[DFT-r2SCAN] amorphous In-Ga-Zn oxide (In:Ga:Zn = 2:1:3), O atom (bonded to 2 In and 2 Zn; 2.55 Å from the defect) at interstitial H (charge -1; as H on metal; nearest metals Ga at 1.6 Å, In at 1.9 Å, Zn at 2.7 Å, Zn at 3.0 Å and Ga at 3.2 Å) (remark: such values missed their lab check; a learned potential made the glass; usually not the lowest form at this charge): quadrupole coupling C_Q of ¹⁷O = 2.42 MHz, field-gradient asymmetry η = 0.47
[HSE06 on r2SCAN geometries] indium zinc oxide (amorphous, 5 In per 1 Zn), O atom (bonded to 3 In and 1 Zn; 3.00 Å from the defect) at interstitial H (charge -1; as H on metal; nearest metals In at 1.8 Å, In at 1.9 Å, Zn at 2.2 Å, Zn at 3.5 Å and In at 3.5 Å) (remark: such values missed their lab check; a learned potential made the glass; usually not the lowest form at this charge; the sign means little, as η is near 1): quadrupole coupling C_Q of ¹⁷O = -1.42 MHz
[LAK on r2SCAN geometries] amorphous indium gallium zinc oxide with an atomic ratio of In:Ga:Zn = 1:4:1, O atom (bonded to 2 Ga and 1 Zn; 3.20 Å from the defect) at interstitial H (charge +1; as a hydroxyl; nearest metals Zn at 2.4 Å, In at 2.7 Å, In at 2.8 Å, Zn at 2.9 Å and Ga at 3.2 Å) (remark: such values missed their lab check; a learned potential made the glass): quadrupole coupling C_Q of ¹⁷O = 4.34 MHz
[DFT-r2SCAN] gallium zinc oxide (amorphous, 1 Ga per 1 Zn), O atom (bonded to 3 Ga at 1.84 to 2.01 Å), sample 4, generated by quenching, no defect introduced (remark: such values missed their lab check; a learned potential made the glass): quadrupole coupling C_Q of ¹⁷O = 5.08 MHz, field-gradient asymmetry η = 0.36
[HSE06 on r2SCAN geometries] amorphous In-Ga-Zn oxide (In:Ga:Zn = 1:2:1), O atom (bonded to 2 Ga and 1 Zn; 2.69 Å from the defect) at an O vacancy holding one H (charge +1; as H on metal; the missing O was bonded to 1 In and 2 Ga; nearest metals Ga at 1.6 Å, Ga at 2.8 Å, In at 2.8 Å, In at 2.9 Å and Zn at 3.2 Å) (remark: such values missed their lab check; a learned potential made the glass): quadrupole coupling C_Q of ¹⁷O = 5.55 MHz
[DFT-r2SCAN] indium zinc oxide (amorphous, 1 In per 2 Zn), O atom (bonded to 1 In and 2 Zn at 1.92 to 2.15 Å), sample 7, generated by quenching, no defect introduced (remark: such values missed their lab check; a learned potential made the glass): quadrupole coupling C_Q of ¹⁷O = 4.47 MHz, field-gradient asymmetry η = 0.43
[HSE06 on r2SCAN geometries] amorphous indium gallium zinc oxide with an atomic ratio of In:Ga:Zn = 1:3:6, O atom (bonded to 1 Ga and 3 Zn at 1.90 to 2.09 Å), sample 5, generated by quenching, no defect introduced (remark: such values missed their lab check; a learned potential made the glass; the sign means little, as η is near 1): quadrupole coupling C_Q of ¹⁷O = 2.68 MHz
[DFT-r2SCAN] indium gallium oxide (amorphous, 1 In per 2 Ga), O atom (bonded to 3 Ga at 1.86 to 1.95 Å), sample 4, generated by quenching, no defect introduced (remark: such values missed their lab check; a learned potential made the glass): quadrupole coupling C_Q of ¹⁷O = 3.90 MHz, field-gradient asymmetry η = 0.75
[HSE06 on r2SCAN geometries] indium zinc oxide (amorphous, 1 In per 3 Zn), O atom (neighbours Zn at 1.87 Å (which has 3 O), Zn at 2.02 Å (4 O), Zn at 2.08 Å (4 O), In at 2.26 Å (5 O); 1.49 Å from the defect) at an O vacancy (charge +2; the missing O was bonded to 1 In and 3 Zn; nearest metals Zn at 2.1 Å, Zn at 2.1 Å, In at 2.5 Å, Zn at 2.8 Å and In at 3.3 Å) (remark: such values missed their lab check; a learned potential made the glass; the sign means little, as η is near 1): quadrupole coupling C_Q of ¹⁷O = -1.41 MHz, field-gradient asymmetry η = 0.94
[DFT-r2SCAN] indium gallium oxide (amorphous, 2 In per 1 Ga), O atom (bonded to 3 In and 1 Ga; 3.39 Å from the defect) at an O vacancy (charge +2; the missing O was bonded to 4 In; nearest metals In at 2.1 Å, In at 2.2 Å, In at 2.4 Å, In at 2.7 Å and In at 3.2 Å) (remark: such values missed their lab check; a learned potential made the glass): quadrupole coupling C_Q of ¹⁷O = 1.04 MHz, field-gradient asymmetry η = 0.40
[HSE06 on r2SCAN geometries] amorphous Ga-Zn oxide (Ga:Zn = 1:5), O atom (bonded to 4 Zn; 3.15 Å from the defect) at an O vacancy holding one H (charge -1; as H on metal; the missing O was bonded to 4 Zn; nearest metals Zn at 1.6 Å, Zn at 1.8 Å, Zn at 2.1 Å, Zn at 2.3 Å and Zn at 3.1 Å) (remark: such values missed their lab check; a learned potential made the glass; it may ionize in a larger cell; metals trap two of the electrons, and in HSE06 such forms are almost never as stable as charge +1): quadrupole coupling C_Q of ¹⁷O = -2.66 MHz
[LAK on r2SCAN geometries] amorphous indium gallium zinc oxide with an atomic ratio of In:Ga:Zn = 2:3:1, O atom (bonded to 2 Ga and 1 Zn; 3.93 Å from the defect) at interstitial H (charge -1; as a hydroxyl; nearest metals Ga at 2.6 Å, Ga at 2.6 Å, Ga at 2.8 Å, Ga at 3.4 Å and Zn at 3.4 Å) (remark: such values missed their lab check; a learned potential made the glass; it may ionize in a larger cell; metals trap two of the electrons, and in HSE06 such forms are almost never as stable as charge +1; the sign means little, as η is near 1): quadrupole coupling C_Q of ¹⁷O = -4.02 MHz
[HSE06 on r2SCAN geometries] indium gallium oxide (amorphous, 1 In per 5 Ga), O atom (bonded to 1 In and 3 Ga; 2.37 Å from the defect) at interstitial H (charge -1; as H on metal; nearest metals Ga at 1.7 Å, In at 1.8 Å, Ga at 2.3 Å, In at 2.8 Å and Ga at 3.6 Å) (remark: such values missed their lab check; a learned potential made the glass; usually not the lowest form at this charge): quadrupole coupling C_Q of ¹⁷O = 2.88 MHz
[DFT-r2SCAN] amorphous indium gallium zinc oxide with an atomic ratio of In:Ga:Zn = 3:2:1, O atom (bonded to 1 In and 2 Ga; 2.71 Å from the defect) at an O vacancy (charge +2; the missing O was bonded to 1 In, 1 Ga and 1 Zn; nearest metals Ga at 2.1 Å, Zn at 2.1 Å, In at 2.2 Å, Ga at 3.1 Å and Ga at 3.3 Å) (remark: such values missed their lab check; a learned potential made the glass): quadrupole coupling C_Q of ¹⁷O = 6.33 MHz, field-gradient asymmetry η = 0.58
[HSE06 on r2SCAN geometries] gallium zinc oxide (amorphous, 5 Ga per 1 Zn), O atom (bonded to 2 Ga and 1 Zn; 3.86 Å from the defect) at an O vacancy holding two H (charge 0; as two H on metals; the missing O was bonded to 3 Ga; nearest metals Ga at 1.8 Å, Ga at 2.1 Å, Ga at 2.2 Å, Ga at 3.1 Å and Zn at 3.4 Å) (remark: such values missed their lab check; a learned potential made the glass): quadrupole coupling C_Q of ¹⁷O = 6.08 MHz
[LAK on r2SCAN geometries] indium zinc oxide (amorphous, 2 In per 1 Zn), O atom (bonded to 3 In and 1 Zn; 3.34 Å from the defect) at an O vacancy with one H 2.8 Å away (charge -1; as H on metal; the missing O was bonded to 3 In; the metals nearest to the vacant site are In at 1.4 Å, Zn at 2.0 Å, Zn at 2.4 Å, In at 2.5 Å and Zn at 3.2 Å) (remark: such values missed their lab check; a learned potential made the glass; the structure isn't a minimum in HSE06; it may ionize in a larger cell; metals trap two of the electrons, and in HSE06 such forms are almost never as stable as charge +1): quadrupole coupling C_Q of ¹⁷O = 1.94 MHz
[HSE06 on r2SCAN geometries] gallium zinc oxide (amorphous, 2 Ga per 1 Zn), O atom (bonded to 2 Ga and 1 Zn; to 3 Ga without the defect; 3.07 Å from the defect) at interstitial H (charge +1; as a hydroxyl; nearest metals Ga at 2.2 Å, Ga at 2.4 Å, Ga at 2.6 Å, Ga at 3.1 Å and Zn at 3.3 Å) (remark: such values missed their lab check; a learned potential made the glass): quadrupole coupling C_Q of ¹⁷O = -4.95 MHz
[HSE06 on r2SCAN geometries] amorphous In-Ga oxide (In:Ga = 1:1), O atom (bonded to 1 In and 2 Ga at 1.86 to 2.10 Å), defect-free, quenched sample 7 (remark: such values missed their lab check; a learned potential made the glass): quadrupole coupling C_Q of ¹⁷O = 5.15 MHz
[HSE06 on r2SCAN geometries] amorphous In-Ga-Zn oxide (In:Ga:Zn = 2:1:2), O atom (bonded to 1 In, 2 Ga and 1 Zn; 2.91 Å from the defect) at an O vacancy with one H 3.5 Å away (charge -1; as H on metal; the missing O was bonded to 1 In, 1 Ga and 1 Zn; the metals nearest to the vacant site are Zn at 1.7 Å, In at 1.9 Å, In at 2.4 Å, Zn at 3.3 Å and In at 3.4 Å) (remark: such values missed their lab check; a learned potential made the glass; it may ionize in a larger cell; metals trap two of the electrons, and in HSE06 such forms are almost never as stable as charge +1): quadrupole coupling C_Q of ¹⁷O = 1.79 MHz
[DFT-r2SCAN] indium zinc oxide (amorphous, 1 In per 1 Zn), O atom (bonded to 2 In and 2 Zn at 2.00 to 2.21 Å), sample 7, generated by quenching, no defect introduced (remark: such values missed their lab check; a learned potential made the glass): quadrupole coupling C_Q of ¹⁷O = 3.75 MHz, field-gradient asymmetry η = 0.34
[HSE06 on r2SCAN geometries] amorphous Ga2O3, O atom (bonded to 3 Ga; 3.81 Å from the defect) at an O vacancy (charge +2; the missing O was bonded to 3 Ga; nearest metals Ga at 1.6 Å, Ga at 2.0 Å, Ga at 2.1 Å, Ga at 3.6 Å and Ga at 3.6 Å) (remark: such values missed their lab check; a learned potential made the glass; includes a lasting rearrangement of the glass): quadrupole coupling C_Q of ¹⁷O = 6.82 MHz
[HSE06 on r2SCAN geometries] amorphous In-Ga-Zn oxide (In:Ga:Zn = 3:1:1), O atom (bonded to 2 In and 2 Zn; 3.93 Å from the defect) at an O vacancy holding one H (charge +1; as H on metal; the missing O was bonded to 2 In and 2 Zn; nearest metals Zn at 1.7 Å, Zn at 1.8 Å, In at 2.5 Å, In at 2.7 Å and Zn at 3.6 Å) (remark: such values missed their lab check; a learned potential made the glass): quadrupole coupling C_Q of ¹⁷O = 2.92 MHz
[DFT-r2SCAN] amorphous In-Ga oxide (In:Ga = 3:1), O atom (bonded to 2 In and 1 Ga; to 2 In and 2 Ga without the defect; 2.32 Å from the defect) at an O vacancy (charge +2; the missing O was bonded to 2 In and 2 Ga; nearest metals Ga at 2.2 Å, Ga at 2.3 Å, In at 2.3 Å, In at 2.4 Å and Ga at 3.6 Å) (remark: such values missed their lab check; a learned potential made the glass): quadrupole coupling C_Q of ¹⁷O = 4.09 MHz, field-gradient asymmetry η = 0.71
[LAK on r2SCAN geometries] underdense amorphous InGaZnO4 of density 4.75 g/cm³, O atom (bonded to 1 In, 1 Ga and 1 Zn; 2.64 Å from the defect) at an O vacancy with one H 4.1 Å away (charge +1; as H on metal; the missing O was bonded to 2 Ga and 1 Zn; the metals nearest to the vacant site are Zn at 2.0 Å, Ga at 2.5 Å, Ga at 3.3 Å, In at 3.6 Å and In at 3.7 Å) (remark: such values missed their lab check; a learned potential made the glass; includes a lasting rearrangement of the glass): quadrupole coupling C_Q of ¹⁷O = 5.03 MHz
[DFT-r2SCAN] amorphous In-Zn oxide (In:Zn = 1:5), O atom (bonded to 4 Zn at 1.91 to 2.22 Å), defect-free, quenched sample 3 (remark: such values missed their lab check; a learned potential made the glass): quadrupole coupling C_Q of ¹⁷O = 2.25 MHz, field-gradient asymmetry η = 0.76
[HSE06 on r2SCAN geometries] amorphous indium gallium zinc oxide with an atomic ratio of In:Ga:Zn = 5:1:3, O atom (bonded to 2 In and 2 Zn; 3.40 Å from the defect) at interstitial H (charge -1; as a hydroxyl; nearest metals Zn at 2.3 Å, Zn at 2.4 Å, In at 2.5 Å, Zn at 2.7 Å and Ga at 2.8 Å) (remark: such values missed their lab check; a learned potential made the glass; the structure isn't a minimum in HSE06; it may ionize in a larger cell; metals trap two of the electrons, and in HSE06 such forms are almost never as stable as charge +1; includes a lasting rearrangement of the glass): quadrupole coupling C_Q of ¹⁷O = 2.68 MHz